We ran r2SCAN on BaLaNi10 (space group Pmmm) and found that its magnetisation is 0.28 T and its spin polarisation at Fermi level is -64 %. We ran r²SCAN+rVV10 on Np2PaTl3S6 (space group C2/m, monoclinic) and found that its magnetisation is 0.36 T and its spin polarisation at Fermi level is 100 %. When Nb5Te8 (space group C2/m, monoclinic) is calculated with r²SCAN+rVV10, the magnetisation is 0.057 T and the spin polarisation at Fermi level is 39 %. When CoPd (space group Cmmm) is calculated with r2SCAN, the magnetisation is 1.07 T and the spin polarisation at Fermi level is -74 %. Experiment gives CoPd (phase not stated) a saturation moment per atom of 1.16 μB. We ran r²SCAN+rVV10 on C12H8CuN6O7 (space group C2/c, monoclinic) and found that its magnetisation is 0.033 T. We ran r2SCAN on Mn2CoS4 (space group Fd-3m, cubic) and found that its magnetisation is 0.48 T and its spin polarisation at Fermi level is 100 %. We ran r2SCAN on CuNi5Fe6 (space group Cmmm, orthorhombic) and found that its magnetisation is 1.79 T and its spin polarisation at Fermi level is -47 %. When MnHgCu2Se4 (space group I-42m, tetragonal) is calculated with r2SCAN, the magnetisation is 0.19 T and the spin polarisation at Fermi level is 100 %. When Ir3NiBa2O12 (space group C2/m, monoclinic) is calculated with r²SCAN+U, the magnetisation is 0.030 T and the spin polarisation at Fermi level is 15 %. We ran r²SCAN+U on Cu3Co3Te2O12 (space group I213) and found that its magnetisation is 0.32 T. When Ba4CaPu3O12 (space group C2/m) is calculated with r²SCAN+U, the magnetisation is 0.14 T. We ran r2SCAN on Al3PtSc2 (space group P63/mmc, hexagonal) and found that its magnetisation is 0.12 T and its spin polarisation at Fermi level is 60 %. We ran r²SCAN+U on CeLiI3 (space group P21/m, monoclinic) and found that its magnetisation is 0.12 T. When V2MnBaO8 (space group C2/m, monoclinic) is calculated with r²SCAN+U, the magnetisation is 0.20 T. When La2CrNi3As4 (space group P-4m2) is calculated with r2SCAN, the magnetisation is 0.24 T and the spin polarisation at Fermi level is 26 %. We ran r2SCAN on Zr3Fe8Cu (space group R3m) and found that its magnetisation is 1.05 T and its spin polarisation at Fermi level is -29 %. We ran r2SCAN on Pt3Ni (space group Pmmn, orthorhombic) and found that its magnetisation is 0.37 T and its spin polarisation at Fermi level is -30 %. When Ce2ONSe (space group P3m1, trigonal) is calculated with r2SCAN, the magnetisation is 0.12 T and the spin polarisation at Fermi level is 100 %. We ran r²SCAN+U on CsCaNpCl6 (space group P-31c) and found that its magnetisation is 0.14 T. When CuNi4Mg (space group F-43m, cubic) is calculated with r2SCAN, the magnetisation is 0.26 T and the spin polarisation at Fermi level is -24 %. We ran r2SCAN on Zn5La4Sr (space group P4/mmm, tetragonal) and found that its magnetisation is 0.002 T and its spin polarisation at Fermi level is -1 %. When Ir7Mn4Ge6 (space group Im-3m, cubic) is calculated with r2SCAN, the magnetisation is 0.83 T and the spin polarisation at Fermi level is 34 %. We ran r²SCAN+rVV10 on AmCsCl3 (space group P4/mbm, tetragonal) and found that its magnetisation is 0.48 T. When Mn5Ti3B2 (space group P4/mbm, tetragonal) is calculated with r2SCAN, the magnetisation is 0.82 T and the spin polarisation at Fermi level is -39 %. We ran r²SCAN+rVV10 on PaHCl (space group R-3m) and found that its magnetisation is 0.21 T and its spin polarisation at Fermi level is 65 %. When CuNa2KF6 (space group P21/c, monoclinic) is calculated with r2SCAN, the magnetisation is 0.17 T. We ran r2SCAN on YLa2Si2 (space group P4/mbm, tetragonal) and found that its magnetisation is 0.082 T and its spin polarisation at Fermi level is 13 %. We ran r2SCAN on Ba13Au2 (space group P-1) and found that its magnetisation is 0.001 T and its spin polarisation at Fermi level is 2 %. We ran r2SCAN on WCu3Se4 (space group P-43m, cubic) and found that its magnetisation is 0.065 T and its spin polarisation at Fermi level is 98 %. We ran r2SCAN on FeMn3La2Si4 (space group P-4m2, tetragonal) and found that its magnetisation is 0.18 T and its spin polarisation at Fermi level is -4 %. When Fe3MnHf2 (space group R-3m, rhombohedral) is calculated with r2SCAN, the magnetisation is 0.96 T and the spin polarisation at Fermi level is 35 %. When Y4IrAl3 (space group Pmm2) is calculated with r2SCAN, the magnetisation is 0.027 T and the spin polarisation at Fermi level is 5 %.